[transition-state theory on rev-vdW-DF2//r²SCAN+rVV10 (no better than guessing on published processes)] pair of bare Cu(111) and, as its reference, amorphous SiO2 with 4.1 OH/nm², initial uptake of tetrakis(dimethylamido)hafnium after the inhibitor 1,3-dimethylimidazol-2-ylidene (100 Pa; a full layer wherever it stays), gas-phase precursor at a pressure of 10 Pa (remark: this method missed its lab check on sticking probabilities; first steps on ideal surfaces, not a film's selectivity; one patch of a glass that a learned potential made; the slab has a lower form; this approach missed its lab check on selectivity; uptake on Cu(111) is rough; uptake on SiO2 is rough): log10 of the uptake selectivity for Cu(111) over SiO2 (ratio of rates) at 150 °C = -23.1, log10 of the uptake selectivity for Cu(111) over SiO2 (ratio of rates) at 250 °C = -18.7
[HSE06 on r²SCAN+rVV10 geometries] slab model of the orthorhombic Pca21 ZrO2 (010) surface (free-standing, 4 cation layers), polar axis along c, in-plane lattice parameters relaxed, areas refer to the as-cut cell, clean surfaces (remark: not checked against measurements): surface energy σ (mean of both faces) = 1.7 J m-2, relative energy ΔE referenced to monoclinic P21/c bulk = 769.9 meV per cation, bulk energy of the parent phase with respect to monoclinic P21/c bulk = 62.7 meV per cation, size of the vacuum-level shift from one face to the other = 0.00 eV
[LAK] C49-titanium disilicide (remark: not checked against measurements): ballistic conductance per unit area across the (001) plane = 0.382 ×10¹⁵ S/m², ballistic conductance per unit area across the (100) plane = 0.365 ×10¹⁵ S/m², ballistic conductance per unit area across the (010) plane = 0.216 ×10¹⁵ S/m², ballistic conductance per unit area across the (110) plane = 0.358 ×10¹⁵ S/m², ballistic conductance per unit area across the (101) plane = 0.383 ×10¹⁵ S/m², ballistic conductance per unit area across the (011) plane = 0.375 ×10¹⁵ S/m²
[ωB97M-V//ωB97X-D3(BJ)] gas-phase reaction YCl2I⁻ → YClI + Cl⁻ (remark: not checked against measurements): E_diss at 0 K = 3.36 eV
[ωB97M-V without VV10//ωB97X-D3(BJ)] gaseous OsOF2, name: difluorooxoosmium (remark: not checked against measurements): electronic contribution to the mean static polarizability = 5.90 Å3
[ωB97M-V//r²SCAN+rVV10] otherwise H-passivated Si(001) 2×1 strained −1.5% in plane, reaction Cl* + H* → HCl(g) (recombinative desorption) with one atom from each of two neighbouring top atoms that aren't dimerised (SiH-Cl and SiH-H), 2.29 nm² surface cell (remark: r2SCAN+rVV10 missed its lab check on barriers; a lower path may exist): barrier height = 2.33 eV, activation energy of the reverse reaction starting from the adsorbed products = 1.50 eV
[DFT (PBEsol)] H solute at the hcp Ru Σ7 (0001) twist grain boundary, 1 solute atom per 1.33 nm² (remark: the same calculation in r2SCAN missed its lab check): minimum segregation energy over all sites, relative to an interstitial site in bulk Ru (negative if bound) = -0.23 eV
[HSE06-D3(BJ)//r²SCAN+rVV10 with a CCSD(T) cluster correction] otherwise hydrogen-terminated 4H-SiC(000-1) surface, reaction SiH3* + H* → SiH2* + H2(g) (elimination from an adsorbed fragment; the group's H leaves with the other site's H) at two neighbouring top atoms (C-SiH3 and C-H), 0.98 nm² supercell (remark: not checked against measurements): activation energy E_a = 4.01 eV, E_a,rev (from adsorbed products) = 2.01 eV
[LAK on r²SCAN geometries] InGaZnO4 in the amorphous state, O atom (bonded to 2 In, 1 Ga and 1 Zn; 3.54 Å from the defect) at an O vacancy holding one H (charge -1; as H on metal; the missing O was bonded to 2 In and 1 Zn; nearest metals In at 2.0 Å, In at 2.1 Å, Zn at 2.4 Å, Ga at 2.8 Å and Ga at 2.9 Å) (remark: such values missed their lab check; a learned potential made the glass; metals trap two of the electrons, and in HSE06 such forms are almost never as stable as charge +1): ¹⁷O quadrupole coupling constant (C_Q) = -2.77 MHz
[ωB97M-V//ωB97X-D3(BJ)] gaseous Al(nPr)Cl2, name: dichloro(propyl)aluminium: Al-centred 3p character of the orbital holding the additional electron in the structurally relaxed anion = 41 %, Al-centred 3s character of the orbital holding the additional electron in the structurally relaxed anion = 27 %, Cl-centred 3p character of the orbital holding the additional electron in the structurally relaxed anion = 12 %, C-centred 2p character of the orbital holding the additional electron in the structurally relaxed anion = 7 %, fraction of the excess-electron orbital not spanned by the occupied free-atom shells at the anion equilibrium geometry = 9 %, r_rms (added-electron orbital, anion at its optimized geometry) = 2.1 Å
[r²SCAN-D4//ωB97X-D3(BJ)] reaction PO2H(g) + e⁻ → P(O)H⁺(g) + O(g) + 2e⁻ (remark: not checked against measurements): thermochemical onset at 0 K = 16.10 eV
[rev-vdW-DF2] CH3CH2CH2/Co(0001): d(C_ads–Co_surf), shortest = 2.14 Å, d(H_ads–Co_surf), shortest = 1.83 Å, longest intra-adsorbate C-C bond length = 1.53 Å, d_C–H of the adsorbed species = 1.16 Å
[DFT (r2SCAN)] Si at the Σ3 (112)[1-10] symmetric tilt grain boundary in fcc Al, one solute atom per 0.78 nm² (remark: not checked against measurements): surface binding energy of the solute relative to a substitutional site in bulk Al, negative for binding, at the most stable site on either fracture surface = -0.44 eV
[DFT (LDA)] wurtzite GaN alloyed with Sc at 33.3% of the cation sites, (0001) film, -1% epitaxial strain, one Ga32Sc16N48 SQS supercell, single-domain state (remark: not checked against measurements): piezoelectric coefficient e33 = 1.47 C m⁻², piezoelectric coefficient e31 = -0.62 C m⁻², piezoelectric coefficient e15 = -0.34 C m⁻², e31,eff of a substrate-clamped thin film = -1.38 C m⁻²
[r²SCAN+rVV10 on rescaled rev-vdW-DF2 geometries] one Zn atom filling a single Mo vacancy 2.4 Å beneath the Si-terminated (110) facet of Mo3Si (remark: the same calculation in rev-vdW-DF2 missed its lab check on pure metals): reaction energy ΔE for host + Zn(s) → Zn-substituted host + Mo(s) = 1.49 eV, seg. energy (ref. like site at depth 4.1 Å, negative favors this site) = -0.23 eV
[rev-vdW-DF2] decomposition of surface-bound MoCl5 to surface-bound MoCl4 and Cl on Mo(110) with 10.7 coadsorbed NH per nm², surface cell area 1.12 nm² (remark: this method missed its lab check on clean surfaces' barriers; the layer rearranges into a higher form than its reference, and a lower one may exist; an adsorbed state may be short-lived; the barrier may be too high, as the path starts above the reactants' lowest state): forward activation barrier from the adsorbed reactant = 1.20 eV
[transition-state theory with Eckart tunneling on ωB97M-V//ωB97X-D3(BJ)] gas-phase reaction Si(CH3)3(N(CH3)2) + SiCl(OSiH3)3 → SiCl(CH3)3 + Si(OSiH3)3(N(CH3)2), second reactant: a molecular model of a chloride; surface modeled: silica (remark: not checked against measurements; part of the path wasn't followed, so the barrier may be higher): log10 of the reaction efficiency k/k_coll at 100 °C in the high-pressure limit = -22.6, log10 of the reaction efficiency k/k_coll at 200 °C in the high-pressure limit = -19.8, log10 of the reaction efficiency k/k_coll at 300 °C in the high-pressure limit = -18.0, log10 of the reaction efficiency k/k_coll at 400 °C in the high-pressure limit = -16.7
[r²SCAN-D4/SMD//B3LYP-D4] acid hydrolysis of the Ge–S bond in the GeS2 cluster model GeH2(OH)-SGeH3 by aqueous H3O⁺, extra explicit H2O: 3, etchant: 1 mol/L, pathway: direct, no adduct (remark: this method missed its lab check; probably too high, as the hydronium must stay beside the bond): reactant-complex free energy at 25 °C, referenced to the free reactants = 22.9 kJ/mol, ΔG(25 °C) for separated reactants → TS (Ge–S cleavage with Ge–O formation and 2 H transfers) = 90.2 kJ/mol, product-complex free energy at 25 °C, referenced to the free reactants = 50.0 kJ/mol
[DD-PBE0 on HSE06 geometries] cubic gallium phosphide, Ga monovacancy, charge -1, spin 1, about C3v symmetry, nucleus: P with 3 Ga at 2.34 to 2.36 Å, with the most spin, mean of 3 alike (remark: the isotropic part lacks core polarization): isotropic component of the phosphorus-31 hyperfine tensor = 210 MHz, axial hyperfine parameter b of phosphorus-31 (with A∥ = a + 2b) = 69.2 MHz
[PBEsol ΔSCF on r²SCAN geometries] HfZrO4 (Pc), N on O's site, polar orthorhombic phase, Hf and Zr in alternate (001) planes, charge -1, on the O site with 2 Hf at 2.12 to 2.24 Å and 2 Zr at 2.15 to 2.26 Å, atom: O with 2 Hf at 2.10 to 2.12 Å and 1 Zr at 2.14 Å, 4.2 Å from the defect (remark: such values missed their lab check): O 1s binding energy shift with respect to the corresponding site in the pristine bulk = -0.26 eV, O 1s core-level shift with respect to the site-averaged pristine bulk value = -0.49 eV
[RPBE on rescaled r²SCAN geometries] Ir (iridium) (Fm-3m, No. 225), defect pair of aluminum and off-center oxygen, each replacing one iridium atom,, 108-site cell, d_pair = 1.79 Å, site-to-site distance 2.72 Å, no host neighbors in common, CN(O–Ir) = 2 (remark: the same calculation in r2SCAN missed its lab check on indium's pairs in Cu and Ag; may include binding to the vacancy beside O): binding energy (positive for attraction) = 0.867 eV
[rev-vdW-DF2] HCl* on NiSi(010) (Ni/Si termination, cell with b < a < c) (remark: this method missed its lab check on binding energies): ΔG_ads (harmonic approximation, 200 °C, 10 Pa) = 0.71 eV, ΔG_ads (harmonic approximation, 300 °C, 10 Pa) = 0.90 eV, ΔG_ads (harmonic approximation, 400 °C, 10 Pa) = 1.09 eV
[ωB97M-V/SMD//B3LYP-D4 with 12 explicit outer waters] the aqueous equilibrium [Ru(H2O)6]³⁺ + C2H8N2 ⇌ [Ru(C2H8N2)(H2O)4]³⁺ + 2 H2O, ligand, in any protonation state: ethylenediamine (remark: this method missed its lab check; the method's mean absolute error on like measurements is 1.8 log units; a structure keeps a stray imaginary mode): log K for binding at 25 °C = 21.8, standard Gibbs energy of reaction (Δ_rG°) at 25 °C = -124.3 kJ/mol
[transition-state theory on r²SCAN+rVV10] single Cu adatom at an Sn-substituted A-type step of Cu(111), with every second edge atom replaced by Sn (remark: this method missed its lab check on barriers; the adatom is metastable, as it's lower once it enters or rearranges the surface; the added element's arrangement is assumed; the prefactor is assumed, and may be tenfold off): Γ_ex per path for step descent at 25 °C = 3.2e+09 s⁻¹, Γ_ex per path for step descent at 100 °C = 1.2e+10 s⁻¹, Γ_ex per path for step descent at 250 °C = 5.1e+10 s⁻¹